- 1T-niobium disulfide in P-3m1, #164: rVV10 density of states within about 0.4 eV of the Fermi level 0.554 states/eV per atom
- Co4Ni in Immm, #71, (001) surface plane, 18.3 Å thick film: r²SCAN net moment 1.59 μB per atom
- Ca3PdZn8 in C2/m, #12: r²SCAN+D3(BJ)-ATM energy of formation -0.37 eV per atom
- Mo3ScCo8 in C2, far pair: GGA-PBEsol density of states within about 0.4 eV of the Fermi level 1.036 states/eV per atom, spin polarisation near the Fermi level -0.08 %, net spin moment of the cell 1.796 μB, largest spin moment on one atom 0.521 μB
- InKTe2 in I4/mcm, #140: rSCAN (remark: doubtful: it includes the strain energy of another functional's geometry) energy of formation -0.87 eV per atom
- stishovite (silica) in P4_2/mnm, #136, cadmium dopant on a silicon site, 1 in every 16 substituted: optB86b-vdW (remark: doubtful: it includes the strain energy of another functional's geometry) substitution energy 10.46 eV
- Ni3Ti-type Pt3Zr, tantalum dopant on a zirconium site (site 2 of 2), 1 in every 8 substituted: PET-OMat-S (machine-learned potential) substitution energy 1.65 eV
- SeTe3Zr4 in Pm, #6: SevenNet-0 (machine-learned potential) elastic Debye temperature 257.9 K
- Al4Ge2La3 in C2/m, #12, (010) surface plane, 6.5 Å thick film: GGA-PBEsol surface energy 1.25 J/m²
- Cd2S3TeZn2 in R3m, #160, (11-20) surface plane, 8.1 Å thick film: GAM electron affinity 3.78 eV
- Sc4Nb4BiAs3 in Amm2: GGA-PBEsol volume 18.9 Å³ per atom
- CuTeY2 in P2_1/m, #11, lithium dopant on a copper site, 1 in every 8 substituted: HSE density of states within about 0.4 eV of the Fermi level 0.497 states/eV per atom
- Pb4SSe4Sn in C2/m, #12: r²SCAN calculated band gap 0.38 eV
- Al2As5BIn2 in R3m, #160, (11-20) surface plane, 4.0 Å thick film: HSE electron affinity 3.57 eV
- Ga6Ti5V in Immm, #71, (001) surface plane, 17.5 Å thick film: r²SCAN mean distance to the nearest neighbour 2.740 Å, distance between the film's outermost nuclei 15.71 Å, shortest distance between two atoms 2.688 Å
- Al2Ca3Tl4 in C2/m, #12: r²SCAN energy of formation -0.31 eV per atom